Experimentally, WO3 (P21/c) has a density of 7.16 g/cm³ (crystalline, approximate) and a cohesive energy of 2439.8 kJ/mol (atomisation enthalpy at 298 K). Calculations on WO3 (space group Cmcm) with r²SCAN yield a theoretical density of 7.43 g cm⁻³, an energy above the convex hull of competing phases of 82 meV atom⁻¹ and a cohesion energy of 6.33 eV atom⁻¹. With a learned potential, which relaxed it where DFT didn't, we obtain for ScB (space group P6_3/mmc) an equilibrium volume predicted by a machine-learned interatomic potential of 13.54 A^3/atom, a MLIP formation energy of the MLIP-relaxed structure of -0.636 eV atom⁻¹ and a ML-predicted energy above hull at the ML-relaxed geometry of 29 meV atom⁻¹. Calculations on K3Y(BO3)2 (space group Pnnm) with a learned potential, quasi-harmonic to first order, on a structure that the potential relaxed and DFT didn't yield an average linear thermal expansion coefficient at 300 K (machine-learning potential) of 7.6 ×10⁻⁶ K⁻¹, a MLIP-predicted mode-averaged Gruneisen parameter at T = 300 K of 0.78, a thermal pressure coefficient at 300 K from a machine-learning potential of 1.58 MPa/K, a lattice thermal expansion coefficient (1/a)(da/dT) at 300 K with an ML potential of -3.6 ×10⁻⁶ K⁻¹, a b-axis CTE at 300 K (ML potential) of 27.7 ×10⁻⁶ K⁻¹ and a thermal expansion coefficient along the c axis at 300 K from a machine-learned potential of -1.1 ×10⁻⁶ K⁻¹. Calculations on SrZnAl2Si (space group I4mm) with GGA-PBEsol yield an electron-phonon resistivity at 300 K along the direction of highest conductivity of 19.95 μΩ cm, a ratio of the resistivity along the least conductive direction to that along the most conductive of 3.24, a phonon-limited electrical resistivity at 77 K from the Ziman formula of 3.47 μΩ cm, a phonon-limited TCR at 300 K of 0.38 % per K, an electron mean free time in the Drude model at 300 K of 12.7 fs and a PBEsol plasma energy of 3.85 eV. Calculations on NaSrHg2Sn2 (space group P-6m2) with phonons alone in PBEsol, at 300 K yield an electron mean free path λ (300 K) of 5.2 nm. With r²SCAN+rVV10, we obtain for ScO(OH) (space group Cmc2_1) a magnetic moment per atom of 0.00 μB per atom. With r²SCAN+rVV10, we obtain for PbZn2PI3 (space group Pm) a volume of 33.1 A^3/atom. Calculations on montroydite (HgO) (space group Pnma) with HSE yield a calculated minimum vertical gap between the valence and conduction bands of 2.96 eV. With r²SCAN, we obtain for trirutile LiNbWO6 an εs of 235.5. With r²SCAN, of the electrons alone, at long wavelengths, we obtain for B2SO6 (space group I-42d) a n_max − n_min of 0.021 and a refractive index (RI) of 1.652. With r²SCAN, we obtain for Li2AgSn2 (space group I4_1/amd) a hyperbolic window width ΔE of 0.00 eV, a C* of 14, a CIELAB L* of 65, an a* of 8, a yellowness (b*) of -11 and a minimum plasma frequency over polarization directions of 3.84 eV. With r²SCAN, we obtain for V2MoO8 (space group Cm) a calculated electronic band gap of 1.02 eV. With HSE, we obtain for Tl3AgI4 (space group I-43m) a calculated minimum vertical gap between the valence and conduction bands of 2.37 eV. Calculations on BSeBr (space group Pnma) with r²SCAN+D4 yield a calculated electronic band gap of 2.35 eV. With r²SCAN, we obtain for MgZr2Tl (space group Fm-3m) a formation energy of 0.00 eV atom⁻¹. With a calculation of effective masses (r²SCAN on HSE06's structure, without spin-orbit coupling), we obtain for ordered LiGa0.5Al0.5O2 (space group P2/m) a mh* along the lightest direction of 1.42 m0, a hole effective mass in the heaviest direction of 4.52 m0, a separation ΔE between the top valence band and the next lower band at the hole band edge of 0.12 eV, a minimum energy separation to the next conduction band for states near the CBM of 2.56 eV and a smallest energy separation to the next band among states near the valence band maximum of 0.02 eV. With isotropic Eliashberg theory in PBEsol, we obtain for YIr2BeSi (space group I4mm) a Tc (isotropic Migdal–Eliashberg) of 0.0 K. With r²SCAN, we obtain for LuThP2 (space group P4/mmm) an electrical resistivity at 300 K of 14.0 μΩ cm. With HSE, we obtain for TlHS (space group P21/m) a volume of 23.6 A^3/atom. With r²SCAN, we obtain for CaAl2Sb2O7 (space group R32) a volume of 15.2 A^3/atom. With r²SCAN, we obtain for SrPb2F6 (space group I4/mmm) a formation energy of -3.12 eV atom⁻¹. With PET-OMAD, Reuss's bound at 300 K, on a structure that the potential relaxed and DFT didn't, we obtain for YRhGa2 (space group Cmcm) a bulk modulus in the Reuss approximation at 300 K computed with a machine-learned force field of 92.1 GPa. With GGA-PBE, we obtain for ReAgAl (space group P4/nmm) a theoretical density of 11.32 g cm⁻³, an energy above the convex hull of competing phases of 47 meV atom⁻¹, a cohesion energy of 4.75 eV atom⁻¹ and a density of states at the Fermi energy of 0.57 per eV per atom. With HSE, we obtain for Li2Mg2Ge2Te5 (space group P-3m1) a calculated electronic band gap of 1.22 eV.